MgHfAs2 (P-3m1) by r2SCAN -> formation energy -1.0 eV/atom
ScNiB3 (Cmcm), (010) surface by r2SCAN -> adsorption energy of whole H2O in r2SCAN -0.68 eV
CsRuIrGeAs (Imm2) by r2SCAN -> volume 25 Å³/atom
Na<sub>3</sub>CuSe<sub>2</sub> (R-3c, no. 167) by r2SCAN -> calculated least direct gap 2.72 eV
GaAl3P4 (P3m1) by r2SCAN -> formation energy -0.7 eV/atom
KMnW<sub>2</sub>O<sub>8</sub> (P-1, no. 2) by r²SCAN+U -> overpotential of oxygen evolution 0.96 V, free energy of the step from OH to O 2.19 eV, free energy of adsorbed OH 1.55 eV
Tl<sub>2</sub>ScSbSe<sub>4</sub> (R-3m, no. 166) by r²SCAN+rVV10 -> formation energy -0.9 eV/atom
Sc3Mg8Al (P-3m1) by r2SCAN -> volume 22 Å³/atom
MgAlIO<sub>6</sub> (P4<sub>2</sub>nm, no. 102) by r2SCAN -> bulk modulus 184 GPa
Li<sub>2</sub>Ag<sub>8</sub>Pb<sub>5</sub>Mg<sub>5</sub>S<sub>20</sub> (C2, no. 5) by r²SCAN+rVV10 -> density 4.65 g/cm³, energy above competing phases 125 meV/atom, cohesive energy 3.49 eV/atom
NaAgMoO<sub>4</sub> (Imma, no. 74) by the study of doping limits (r²SCAN, against HSE06's band edges) -> n-type doping limit below the conduction-band bottom 1.96 eV
ZrO<sub>2</sub> (zirconium dioxide) (P2<sub>1</sub>/m, no. 11) by r2SCAN -> density 5.77 g/cm³, energy above competing phases 20 meV/atom, cohesive energy 7.51 eV/atom [lab value: ZrO2 (baddeleyite, P21/c): density = 5.7 g/cm³ (specific gravity); ZrO2 (phase not stated): cohesive energy = 7.7 eV per atom (heat of atomization, solid oxide)]
(021) Ca<sub>11</sub>Al<sub>14</sub>O<sub>32</sub> surface (C2, no. 5) by r2SCAN -> surface energy 1.2 J/m2
PbO (lead monoxide) (I4<sub>1</sub>/a, no. 88), (101) face by r2SCAN -> ionization potential 4.4 eV
Ti<sub>2</sub>TaO<sub>6</sub> (P4<sub>2</sub>/mnm, no. 136) by r2SCAN -> volume 11 Å³/atom
LiMg3Ti7PO16 (P1) by r²SCAN+U -> shear modulus 68 GPa, Young's modulus 177 GPa